Calculated properties

Be3Mn4Si3O12S [P-43n]; r²SCAN+U; maximum phonon frequency 1023 cm⁻¹; average phonon frequency ⟨ω⟩ 480 cm⁻¹; first-moment Debye temperature 920 K; largest gap in the vibrational density of states (VDOS) 84 cm⁻¹; zero-point energy (ZPE) 89.2 meV atom⁻¹; specific heat capacity at constant volume c_V (T = 298 K) 0.673 J/g·K
S1 Se1 Si1 [Cmmm, #65]; r²SCAN+rVV10; maximum phonon frequency 606 cm⁻¹; highest LO phonon frequency at Γ 606 cm⁻¹; average phonon frequency ⟨ω⟩ 263 cm⁻¹; first-moment Debye temperature 504 K; largest gap in the vibrational density of states (VDOS) 50 cm⁻¹; zero-point energy (ZPE) 48.9 meV atom⁻¹
Cu2 O2 Se2 Sr2 Zn1 [I4/mmm, #139]; r2SCAN; maximum phonon frequency 587 cm⁻¹; highest LO phonon frequency at Γ 517 cm⁻¹; average phonon frequency ⟨ω⟩ 175 cm⁻¹; first-moment Debye temperature 336 K; largest gap in the vibrational density of states (VDOS) 0 cm⁻¹; zero-point energy (ZPE) 32.6 meV atom⁻¹
In3 La1 S6 [P21/m, #11]; r2SCAN; maximum phonon frequency 335 cm⁻¹; average phonon frequency ⟨ω⟩ 181 cm⁻¹; first-moment Debye temperature 346 K; largest gap in the vibrational density of states (VDOS) 0 cm⁻¹; zero-point energy (ZPE) 33.6 meV atom⁻¹; specific heat capacity at constant volume c_V (T = 298 K) 0.343 J/g·K
Al1 Ba1 F6 [Fm-3m, #225]; r2SCAN (remark: has imaginary modes; may be too low, without LO-TO splitting); maximum phonon frequency 600 cm⁻¹
Er2B2O5Cl2 [Pbam]; r2SCAN; maximum phonon frequency 1490 cm⁻¹; average phonon frequency ⟨ω⟩ 446 cm⁻¹; first-moment Debye temperature 856 K; largest gap in the vibrational density of states (VDOS) 143 cm⁻¹; zero-point energy (ZPE) 83.0 meV atom⁻¹; specific heat capacity at constant volume c_V (T = 298 K) 0.379 J/g·K
AuAlTe [C2/m]; r²SCAN+rVV10 (remark: may be too low, without LO-TO splitting); maximum phonon frequency 380 cm⁻¹
CaIrSn2 [Cmcm]; r2SCAN; maximum phonon frequency 212 cm⁻¹; average phonon frequency ⟨ω⟩ 132 cm⁻¹; first-moment Debye temperature 253 K; largest gap in the vibrational density of states (VDOS) 0 cm⁻¹; zero-point energy (ZPE) 24.5 meV atom⁻¹; specific heat capacity at constant volume c_V (T = 298 K) 0.205 J/g·K
LiMnF4·H2O [Pnma, #62]; r²SCAN+U; maximum phonon frequency 3759 cm⁻¹; highest LO phonon frequency at Γ 3759 cm⁻¹; average phonon frequency ⟨ω⟩ 616 cm⁻¹; first-moment Debye temperature 1181 K; largest gap in the vibrational density of states (VDOS) 2032 cm⁻¹; zero-point energy (ZPE) 114.5 meV atom⁻¹
Ba1 Bi1 Li1 [P63/mmc, #194]; r²SCAN+rVV10; maximum phonon frequency 334 cm⁻¹; highest LO phonon frequency at Γ 333 cm⁻¹; average phonon frequency ⟨ω⟩ 140 cm⁻¹; first-moment Debye temperature 268 K; largest gap in the vibrational density of states (VDOS) 97 cm⁻¹; zero-point energy (ZPE) 26.0 meV atom⁻¹
Sr3HoRhO6 [R-3c]; r2SCAN; maximum phonon frequency 602 cm⁻¹; highest LO phonon frequency at Γ 602 cm⁻¹; average phonon frequency ⟨ω⟩ 290 cm⁻¹; first-moment Debye temperature 556 K; largest gap in the vibrational density of states (VDOS) 16 cm⁻¹; zero-point energy (ZPE) 53.9 meV atom⁻¹
Co2 Dy1 Si2 [I4/mmm, #139]; r2SCAN; maximum phonon frequency 416 cm⁻¹; average phonon frequency ⟨ω⟩ 258 cm⁻¹; first-moment Debye temperature 496 K; largest gap in the vibrational density of states (VDOS) 92 cm⁻¹; zero-point energy (ZPE) 48.0 meV atom⁻¹; specific heat capacity at constant volume c_V (T = 298 K) 0.320 J/g·K
Co1 Ga1 La3 S7 [P63, #173]; r2SCAN; maximum phonon frequency 388 cm⁻¹; highest LO phonon frequency at Γ 388 cm⁻¹; average phonon frequency ⟨ω⟩ 185 cm⁻¹; first-moment Debye temperature 355 K; largest gap in the vibrational density of states (VDOS) 34 cm⁻¹; zero-point energy (ZPE) 34.4 meV atom⁻¹
langasite-type Sr3Fe3TaSi2O14; r²SCAN+U; maximum phonon frequency 1018 cm⁻¹; highest LO phonon frequency at Γ 1008 cm⁻¹; average phonon frequency ⟨ω⟩ 385 cm⁻¹; first-moment Debye temperature 738 K; largest gap in the vibrational density of states (VDOS) 97 cm⁻¹; zero-point energy (ZPE) 71.5 meV atom⁻¹
As1 Te1 [Fm-3m, #225]; r²SCAN+rVV10; maximum phonon frequency 162 cm⁻¹; average phonon frequency ⟨ω⟩ 96 cm⁻¹; first-moment Debye temperature 184 K; largest gap in the vibrational density of states (VDOS) 0 cm⁻¹; zero-point energy (ZPE) 17.8 meV atom⁻¹; specific heat capacity at constant volume c_V (T = 298 K) 0.242 J/g·K
Ca1 Ga2 O7 Sb2 [R32, #155]; r2SCAN; maximum phonon frequency 895 cm⁻¹; highest LO phonon frequency at Γ 895 cm⁻¹; average phonon frequency ⟨ω⟩ 336 cm⁻¹; first-moment Debye temperature 644 K; largest gap in the vibrational density of states (VDOS) 207 cm⁻¹; zero-point energy (ZPE) 62.4 meV atom⁻¹
Ge1 Ni4 Si3 [P21/m, #11]; r2SCAN; maximum phonon frequency 402 cm⁻¹; average phonon frequency ⟨ω⟩ 242 cm⁻¹; first-moment Debye temperature 464 K; largest gap in the vibrational density of states (VDOS) 0 cm⁻¹; zero-point energy (ZPE) 45.0 meV atom⁻¹; specific heat capacity at constant volume c_V (T = 298 K) 0.450 J/g·K
S3 Se1 Sr4 [P4/mmm, #123]; r²SCAN+rVV10; maximum phonon frequency 287 cm⁻¹; highest LO phonon frequency at Γ 287 cm⁻¹; average phonon frequency ⟨ω⟩ 151 cm⁻¹; first-moment Debye temperature 290 K; largest gap in the vibrational density of states (VDOS) 0 cm⁻¹; zero-point energy (ZPE) 28.1 meV atom⁻¹
BaSr3Te4 [Pm-3m]; r²SCAN+rVV10; maximum phonon frequency 160 cm⁻¹; highest LO phonon frequency at Γ 160 cm⁻¹; average phonon frequency ⟨ω⟩ 92 cm⁻¹; first-moment Debye temperature 177 K; largest gap in the vibrational density of states (VDOS) 0 cm⁻¹; zero-point energy (ZPE) 17.2 meV atom⁻¹
At1 Ba1 Ni1 O6 [C2, #5]; r²SCAN+U; maximum phonon frequency 660 cm⁻¹; highest LO phonon frequency at Γ 660 cm⁻¹; average phonon frequency ⟨ω⟩ 337 cm⁻¹; first-moment Debye temperature 646 K; largest gap in the vibrational density of states (VDOS) 43 cm⁻¹; zero-point energy (ZPE) 62.7 meV atom⁻¹
beta-CuI [P-3m1, #164]; r²SCAN+rVV10; maximum phonon frequency 177 cm⁻¹; highest LO phonon frequency at Γ 175 cm⁻¹; average phonon frequency ⟨ω⟩ 96 cm⁻¹; first-moment Debye temperature 184 K; largest gap in the vibrational density of states (VDOS) 19 cm⁻¹; zero-point energy (ZPE) 17.8 meV atom⁻¹; vs measured: CuI (F-43m): zone-centre LO phonon 18.6 meV; CuI (zincblende, F-43m): Debye temperature 181 K
Ag1 O4 Pd1 Rh1 [Imma, #74]; r2SCAN (remark: may be too low, without LO-TO splitting); maximum phonon frequency 607 cm⁻¹
eta carbide (Fe2C); r2SCAN; maximum phonon frequency 725 cm⁻¹; average phonon frequency ⟨ω⟩ 340 cm⁻¹; first-moment Debye temperature 652 K; largest gap in the vibrational density of states (VDOS) 114 cm⁻¹; zero-point energy (ZPE) 63.2 meV atom⁻¹; specific heat capacity at constant volume c_V (T = 298 K) 0.473 J/g·K
Bi3 O2 Sr7 [I4/mmm, #139]; r²SCAN+rVV10; maximum phonon frequency 355 cm⁻¹; average phonon frequency ⟨ω⟩ 127 cm⁻¹; first-moment Debye temperature 244 K; largest gap in the vibrational density of states (VDOS) 26 cm⁻¹; zero-point energy (ZPE) 23.7 meV atom⁻¹; specific heat capacity at constant volume c_V (T = 298 K) 0.225 J/g·K
BaCaV2O7 [Pnma]; r2SCAN; maximum phonon frequency 1001 cm⁻¹; highest LO phonon frequency at Γ 1001 cm⁻¹; average phonon frequency ⟨ω⟩ 371 cm⁻¹; first-moment Debye temperature 711 K; largest gap in the vibrational density of states (VDOS) 154 cm⁻¹; zero-point energy (ZPE) 68.9 meV atom⁻¹
C1 La2 O5 [C2/c, #15]; r2SCAN; maximum phonon frequency 1568 cm⁻¹; average phonon frequency ⟨ω⟩ 434 cm⁻¹; first-moment Debye temperature 832 K; largest gap in the vibrational density of states (VDOS) 330 cm⁻¹; zero-point energy (ZPE) 80.7 meV atom⁻¹; specific heat capacity at constant volume c_V (T = 298 K) 0.389 J/g·K
Pb1 Sn1 Te2 [P4/mmm, #123]; r²SCAN+rVV10 (remark: has imaginary modes; may be too low, without LO-TO splitting); maximum phonon frequency 122 cm⁻¹
As2 Na8 Se1 [C2/m, #12]; r²SCAN+rVV10; maximum phonon frequency 242 cm⁻¹; highest LO phonon frequency at Γ 242 cm⁻¹; average phonon frequency ⟨ω⟩ 138 cm⁻¹; first-moment Debye temperature 264 K; largest gap in the vibrational density of states (VDOS) 0 cm⁻¹; zero-point energy (ZPE) 25.6 meV atom⁻¹
Ag2 Hg1 I2 S1 [Cmc21, #36]; r²SCAN+rVV10; maximum phonon frequency 355 cm⁻¹; highest LO phonon frequency at Γ 355 cm⁻¹; average phonon frequency ⟨ω⟩ 104 cm⁻¹; first-moment Debye temperature 200 K; largest gap in the vibrational density of states (VDOS) 93 cm⁻¹; zero-point energy (ZPE) 19.3 meV atom⁻¹
Mo1 Se4 W1 [P-6m2, #187]; r²SCAN+rVV10; maximum phonon frequency 355 cm⁻¹; average phonon frequency ⟨ω⟩ 197 cm⁻¹; first-moment Debye temperature 378 K; largest gap in the vibrational density of states (VDOS) 0 cm⁻¹; zero-point energy (ZPE) 36.7 meV atom⁻¹; specific heat capacity at constant volume c_V (T = 298 K) 0.231 J/g·K
Sr4Sb6O19 [I23]; r2SCAN; maximum phonon frequency 798 cm⁻¹; average phonon frequency ⟨ω⟩ 368 cm⁻¹; first-moment Debye temperature 706 K; largest gap in the vibrational density of states (VDOS) 31 cm⁻¹; zero-point energy (ZPE) 68.5 meV atom⁻¹; specific heat capacity at constant volume c_V (T = 298 K) 0.392 J/g·K
Cr2 Mn1 Se6 [C2/m, #12]; r²SCAN+rVV10; maximum phonon frequency 282 cm⁻¹; average phonon frequency ⟨ω⟩ 162 cm⁻¹; first-moment Debye temperature 311 K; largest gap in the vibrational density of states (VDOS) 19 cm⁻¹; zero-point energy (ZPE) 30.1 meV atom⁻¹; specific heat capacity at constant volume c_V (T = 298 K) 0.335 J/g·K